Computed values

BaSr2CaS4 (Cmmm), -2% biaxial strain in the (001) plane; PBE0; calculated band gap: 3.87 eV
TaFe intermetallic (Pm3̄m, No. 221), uudd state; PBEsol; magnetic moment: 0.00 Bohr magnetons per atom
Ba₂Ir₂Al₇Cd intermetallic (P2/m, No. 10); MACE-MPA-0 (machine-learned potential); lowest zone-centre optic mode frequency (negative when imaginary): 46.45 cm⁻¹
RhCuIn₃ intermetallic (I4mm, No. 107); BEEF-vdW; formation energy per atom: -0.06 eV per atom
ordered Hf₁.₅Ti₁.₅Ir (R32, No. 155); r2SCAN; mass density: 12.66 g/cm3; average nearest-neighbor distance: 2.653 Å; length of lattice vector a: 7.241 Å; lattice parameter c: 9.212 Å; average distance from the Hf site to its 14 nearest neighbors: 3.017 Å
hafnium chromium aluminum carbide (HfCr₂AlC₂) (P6₃/mmc, No. 194); PBEsol; K0: 172 GPa
strontium manganese nitride (SrMn₂N₃) (Cmcm, No. 63); r2SCAN; calculated band gap: 0.00 eV
cobalt aluminum boride (Co₃Al₂B₂) (Cmmm, No. 65); HSE06; formation energy per atom: -0.19 eV per atom